* GeH(SiH₃)₂–SiH₃ + H2O (aqueous Ge–Si cleavage assisted by H₃PO₄, SiGe cluster model), 3 more waters included explicitly, 1 mol dm⁻³ etchant, proceeds directly with no adduct: LC-ωPBE-D3(BJ)/SMD//B3LYP-D4 (remark: this method missed its lab check) Gibbs free energy of the reactant complex relative to the separated reactants at 25 °C 32.7 kJ mol⁻¹, ΔG(separated reactants → product complex) at 25 °C 44.0 kJ mol⁻¹
* an extra Ga atom in silicon-rich hydrogenated amorphous silicon nitride (SiN:H) with 13% H, mean over cells' lowest sites: DD-PBE0 on r2SCAN geometries (remark: not checked against measurements; the glass is a bond-switching model; a charge between them is left out, as it didn't stay on the guest) (3+/1+) defect level above the top of the valence band 0.22 eV
* a-InZnO (In:Zn = 1:3), O atom (bonded to 3 In and 1 Zn; 3.58 Å from the defect) at an O vacancy holding two H (charge 0; as two H on metals; the missing O was bonded to 1 In and 3 Zn; nearest metals In at 2.0 Å, Zn at 2.1 Å, Zn at 2.1 Å, Zn at 2.3 Å and In at 3.3 Å): HSE06 on r2SCAN geometries (remark: such values missed their lab check; a learned potential made the glass) ¹⁷O QCC (C_Q) 4.10 MHz
* HCHO* → HCO* + H* step on the (0001) facet of Ru precovered with 1.3 COD per nm², 1.59 nm² cell, cod: 1,5-cyclooctadiene: RPBE//rev-vdW-DF2 (remark: the clean surface's cell may differ in width) change in transition-state energy from the clean surface, with both energies relative to the gas 0.08 eV
* Y₂Si₂O₇ in non-crystalline form, one triplet O2 molecule, lowest-energy site in one cell, centered 2.42 Å from the nearest atom of the pristine glass, shortest O–O contact 2.53 Å: r2SCAN on r2SCAN+rVV10 geometries (remark: not checked against measurements; a learned potential made the glass; the search can miss sites where the gas takes an electron or reacts) solution energy (relative to the free gas, negative if bound) 0.52 eV
* Rh(CH₂CHCH₂)(CH₂CHCH)* → Rh(CH₂CHCH₂)* + CH₂CHCH* step on a mixed Al/Rh-terminated RhAl(110) slab carrying 3.0 co-adsorbed I per nm², cell cross-section 1.01 nm^2: harmonic transition-state theory on RPBE//rev-vdW-DF2 (remark: the barrier may be too high, as the path starts above the reactants' lowest state; the saddle has no imaginary mode on a rigid slab; the barrier may be too low, as DFT didn't follow the whole path) 200 °C forward rate constant, log10(k/s⁻¹) -2.2, 300 °C forward rate constant, log10(k/s⁻¹) 0.5, 400 °C forward rate constant, log10(k/s⁻¹) 2.3, log10 of the reverse reaction rate per site in s⁻¹ at unit coverages and 300 °C 1.2
* the reaction NH3* + F* → NH2* + HF* on Al/Cu-terminated η2-CuAl(001) (axes b < c < a): r2SCAN+rVV10//rev-vdW-DF2 (remark: not checked against measurements) energy of reaction with all species adsorbed separately 1.48 eV
* amorphous Si₂N₂O surface bearing 1.7 NH₂ groups, 3.4 OH groups and 3.4 NH groups per square nanometer, etch step (*NH)2(*O)Si(OH) + HF(g) + NH3(g) → (*NH)2SiF(OH) + *OH + NH3(g) (HF breaking the Si-O back bond, with NH3 as the proton's relay), Si site with initial bond lengths Si-O 1.62, 1.66 Å and Si-N 1.70, 1.73 Å, breaking the 1.66 Å bond, 1.18 nm² cell: HSE06-D3(BJ)//r2SCAN+rVV10 (remark: not checked against measurements; a proton is already shared or passed in the adsorbed state; one patch of a glass that a learned potential made; one site of one small amorphous model; the surface is metastable, as it has a lower form) pre-reaction coadsorption energy of the two molecules (negative values indicate binding) -1.74 eV
* alpha-Al₂O₃ (space group R3̄c), zinc–zirconium complex (Zn_Al–Zr_Al), charge -1, spin 1/2, about C1 symmetry, nucleus: O with 3 Al at 1.82 to 1.94 Å and 1 Zr at 2.09 Å, 2.09 Å from the atom with the most spin: HSE06 hybrid DFT Fermi contact hyperfine coupling a_iso of ¹⁷O 1.58 MHz, ¹⁷O anisotropic HFCC A_aniso (A∥ = A_iso + 2A_aniso) -5.08 MHz, ¹⁷O CQ -2.70 MHz, EFG asymmetry parameter η 0.85, Voronoi spin population of the atom 0.061 electrons, integrated p spin density inside the atomic PAW sphere 0.012 electrons
* a-GaZnO (Ga:Zn = 1:2), Ga atom (bonded to 4 O at 1.82 to 1.85 Å), defect-free, melt-quenched sample 6: r2SCAN meta-GGA (remark: such values missed their lab check; a learned potential made the glass; the sign means little, as η is near 1) C_Q (e²qQ/h) of ⁷¹Ga 10.6 MHz, EFG asymmetry parameter η 0.96
* fully NH-covered TiN(111), with NH on the N sites that continue the bulk lattice, N atom (in C6H18N3Ti; bonded to 2 H and Ti) of the adsorbed product of the step N-Ti(NEtMe)3* + NH3 → N-Ti(NH2)(NEtMe)2* + HNEtMe (earlier: Ti(NEtMe)4 binds at N-H and loses NEtMe as HNEtMe), θ = 1.08 nm⁻²: r2SCAN on r2SCAN+rVV10 geometries (remark: an idealized termination; the product may have lower forms; the hole is probably overscreened in this small cell) Q_Bader of N (final state, incl. core-hole charge) -1.25 e, change in adsorbate Bader electron population from the ground state to the core-hole state (overestimates electron transfer) 0.55
* threefold-coordinated Si atom (C_3≡Si•) near the interface of SiO₂ on polar 4H-SiC faces, 0.8 Å into the 4H-SiC from interface 1, the Si face, (0001), of 4H-SiC against SiO2, total charge +1, reaction: Si-F → bare Si + F in a nearby bond: HSE06 + transition-state theory with a kT/h prefactor (remark: one path at one site in one model; the bonds that change differ from those named; an end point may not be fully relaxed; not checked against measurements) common logarithm of the reverse rate per second at 125 °C -11.8, common logarithm of the reverse rate per second at 400 °C -1.5
* a Si vacancy near the interface of SiO2 on relaxed Si0.75Ge0.25(001), 3.8 Å into the Si0.75Ge0.25 from interface 1, at a site bonded to 1 Ge + 3 Si: HSE06 hybrid DFT (remark: one site in one model; one charge is only metastable; includes a wider rearrangement of the stack; the carrier is trapped on other atoms nearby; its rebonding leaves an atom further out short of a bond; the defect moves or rebonds away from this site; this method missed its lab check) thermodynamic charge transition level ε(0/-2) referenced to the Si₀.₇₅Ge₀.₂₅ valence band maximum 1.16 eV, CTL (0/-2) depth below the Si₀.₇₅Ge₀.₂₅ CBM -0.15 eV, (0/-2) charge transition level above the a-SiO₂ VBM 5.32 eV, (0/-2) charge transition level below the CBM of amorphous SiO₂ 2.15 eV
* bare Si₀.₅Ge₀.₅(100) in the p(2×2) buckled-dimer reconstruction, F atom (bonded to Si of the surface) of reacted BF3 (split into BF2 (on Ge) and F (on Si)), θ = 0.82 nm⁻²: r2SCAN+rVV10 (remark: one random arrangement of the alloy; other products may be lower) r(F_ads–Si_surf) 1.61 Å, height above the topmost non-hydrogen atom of the adsorbate-free surface 1.1 Å
* MFM capacitor at V = 0 (film: Pca21 Hf₀.₅Zr₀.₅O₂ (001), both electrodes: TiN (111) with Ti termination), 8 cation planes thick, ordered alloy, rock-salt TiN strained to fit the film, single domain, polarization counted from cubic fluorite, with Si in place of all the outermost cations at its top interface, polarized away from the top interface, at the interface that the polarization points toward: r2SCAN+rVV10 (remark: not checked against measurements; an interface reacted; the film became distorted at an interface; the film reconstructed here) number of contacts per unit area between film Zr and electrode Ti atoms 13.9 per nm², min. contact length (film Zr to electrode Ti) 2.89 Å, average Zr–Ti contact length (Zr in the film, Ti in the electrode) 3.37 Å
* aminated monoclinic HfO2(001), with 3.8 bridging NH2 and 3.8 bridging OH per nm², band of the antisymmetric Hf-O stretch of OH bonded to two Hf (4 modes per cell), 1.1 nm² cell: r2SCAN+rVV10 (remark: such values missed their lab check in r2SCAN+rVV10; less sure, as it couples to atoms that were held) lowest harmonic frequency in the band 523 cm⁻¹, highest harmonic normal-mode frequency within the band 540 cm⁻¹
* Si, gold–gallium complex (Au_Si–Ga_Si), charge 0, spin 1, about C3v symmetry, nucleus: Si with 4 Si at 2.36 to 2.37 Å, 5.82 Å from the atom with the most spin, mean of 3 alike: r2SCAN on HSE06 geometries (remark: the ground state is unsure; the isotropic part lacks core polarization) ²⁹Si Fermi contact term -6.62 MHz, ²⁹Si anisotropic hyperfine parameter b (with A∥ = a + 2b) -1.45 MHz
* an Al dangling bond (backed by three N) with Ge in place of the Al near the interface of Si3N4 on the polar faces of Al0.25Ga0.75N, 0.7 Å into the Al0.25Ga0.75N from interface 1, the metal face, (0001), of Al0.25Ga0.75N against Si3N4: HISS (remark: one site in one model; one charge is only metastable; the same calculation in HSE06 missed its lab check) thermodynamic charge transition level ε(0/-1) referenced to the Al₀.₂₅Ga₀.₇₅N valence band maximum 4.93 eV, thermodynamic charge transition level ε(-1/-2) referenced to the Al₀.₂₅Ga₀.₇₅N valence band maximum 5.16 eV
* monoclinic InGaZnO₄ (space group P2/m), tungsten substitutional on gallium, Ga and Zn ordered in rows, charge +1, spin 1, about Cs symmetry, nucleus: Zn with 4 O at 1.95 to 2.03 Å, 3.24 Å from the atom with the most spin, mean of 2 alike: HSE06 hybrid DFT (remark: the sign means little, as η is near 1) ⁶⁷Zn quadrupolar coupling constant CQ 8.68 MHz, EFG asymmetry parameter η 0.97
* the reaction RuH2(PF3)4* → RuH2(PF3)3* + PF3* on Al-terminated RuAl(100) precovered with 1.9 CH3CH(CH2)CH3 per nm², 1.61 nm² cell: rev-vdW-DF2 (remark: this method missed its lab check on clean surfaces' barriers; an adsorbed state may be short-lived; further bonds break past the saddle) activation energy from the adsorbed reactant 0.58 eV
* Nb_Sn defect in a free-standing 1T-SnS₂ monolayer: dielectric-dependent range-separated hybrid r2SCAN upper end of the range of stable charges 1 e, most negative thermodynamically stable charge -1 e
* a-InGaO (In:Ga = 1:5), O atom (bonded to 3 Ga; 3.36 Å from the defect) at an O vacancy (charge 0; the missing O was bonded to 3 Ga; nearest metals Ga at 1.5 Å, Ga at 1.6 Å, Ga at 2.3 Å, In at 3.5 Å and Ga at 3.7 Å): LAK on r2SCAN geometries (remark: such values missed their lab check; a learned potential made the glass) ¹⁷O QCC (C_Q) 5.66 MHz
* cubic CoAl (space group Pm3̄m), freestanding nanowire (growth direction [100], diameter 2.11 nm), 88 atoms/cell, cell formula Al₄₄Co₄₄, 300 K, I ∥ wire axis: DFT (PBEsol) (remark: not checked against measurements; another spin state competes) ballistic conductance at -0.2 eV relative to the Fermi level 26.9 G₀, ballistic conductance at -0.1 eV relative to the Fermi level 26.7 G₀, ballistic conductance at +0.1 eV relative to the Fermi level 27.1 G₀, ballistic conductance at +0.2 eV relative to the Fermi level 32.1 G₀
* β-Si3N4(0001) with 6.0 OH and 6.0 NH per nm², ordered monolayer of the silanetriol C6H3F5O3Si (O-H* + R-Si(OH)3 → O-Si(OH)2R* + H2O, R = pentafluorophenyl), 4 molecules per nm², 2 per cell: rev-vdW-DF2 (remark: the silanes aren't cross-linked) avg. no. of bonds to substrate 1 per molecule, mean bonding distance between silicon in the molecule and oxygen in the surface 1.64 Å
* clean Ir(111) surface, band of the Ir-O stretch of O bonded to Ir and Mo (one mode per cell) at the reacting site after the step MoO2Cl* → MoO2* + Cl* (earlier: MoO2Cl2 dissociates at its bond to Cl), supercell cross-section 1.0 nm²: r2SCAN+rVV10 (remark: the product may have lower forms) bond length averaged over the stretching bonds 2.118 Å, Cartesian harmonic force constant k coupling the two atoms along their bond 5.1 eV/Å²
* bare Al(111) surface, ordered monolayer of the phosphonic acid C11H25O3P (R-PO(OH)2 → RPO3H* + ½ H2, R = undecyl), 4.15 molecules/nm², 2 per cell: rev-vdW-DF2 (remark: this kind of calculation missed its lab check) monolayer thickness (top atom of the uncoated surface to top atom of the molecules, excluding H) 13.9 Å
* CdTe, niobium substitutional on cadmium, spin magnetic moments of 1 and 2 μB in charge states +2 and +1, respectively: HSE06 hybrid DFT (remark: such barriers missed their lab check, and real ones can be far lower) Eb,n (classical, CC diagram, q = +2 before capture) 1.15 eV, Eb (Marcus), electron capture, q = +2 1.21 eV, classical hole-capture energy barrier from the crossing of the configuration-coordinate curves, initial charge +1 0.02 eV, Marcus barrier for hole capture in charge state +1 0.02 eV
* clean m-ZrO₂(1̄11), O atom (in C12H10Co2O6; bonded to C, and to Zr of the surface; O-C 1.24 Å, O-surface Zr 2.22 Å) of reacted dicobalt hexacarbonyl tert-butylacetylene (rearranged), θ = 0.75 nm⁻²: PBEsol ΔSCF on r2SCAN+rVV10 geometries (remark: its lab check passed, but had no case like this; other products may be lower) O 1s binding energy (referenced to the vacuum level of the adsorbate-free surface, calibrated to one measured line) 537.00 eV, O 1s core-level shift with respect to the substrate line 1.66 eV
* amorphous phase of In-Ga-Zn-O with 3:2:1 cation stoichiometry, In atom (bonded to 6 O; 2.67 Å from the defect) at interstitial H (charge +1; as a hydroxyl; nearest metals Zn at 2.3 Å, In at 2.4 Å, In at 2.6 Å, In at 2.7 Å and In at 3.5 Å): r2SCAN meta-GGA (remark: such values missed their lab check, which had only other elements; a learned potential made the glass) ¹¹⁵In C_Q 170 MHz, EFG asymmetry parameter η 0.62
* rutile MgF2 (space group P42/mnm), interstitial Au: HSE06 hybrid DFT (remark: a lower state may be missing; spin-orbit coupling matters here, and is left out; less sure for a partly filled d or f shell; the host's gap may be too narrow; this method missed its lab check) (1+/1-) defect level above the top of the valence band 5.96 eV, (1+/1-) defect level below the bottom of the conduction band 3.51 eV
* the aqueous cleavage of the Si-N bond of SiF3-N(CH3)SiH3 (a cluster model of SiCN) by acid hydrolysis with H3O⁺, 3 further explicit waters, etchant at 1 mol/L, associative path: ωB97M-V/SMD//B3LYP-D4 (remark: this method missed its lab check) electronic energy ΔE of the product complex referenced to the free reactants -116.5 kJ mol⁻¹
* an extra Pd atom in hydrogenated amorphous silicon nitride (SiN:H) with 20% H, charge 0, mean over cells: r2SCAN meta-GGA (remark: the glass is a bond-switching model) Bader net charge qB of Pd at the top of the migration barrier -0.07 e, M_tot (migration transition state) 0.0 Bohr magnetons, shortest interatomic distance to Pd at the migration transition state 1.90 Å, strain energy of the glass at the transition state of migration 0.84 eV